SOGGA gives CuAu-ordered InCuS2 (space group P-4m2, #115) a GH of 25.62 GPa, a VRH-averaged elastic modulus E of 69.38 GPa, a stiffness matrix element C11 of 126.3 GPa, a stiffness matrix element C12 of 45.17 GPa, a stiffness matrix element C13 of 68.13 GPa and a stiffness matrix element C33 of 98.89 GPa.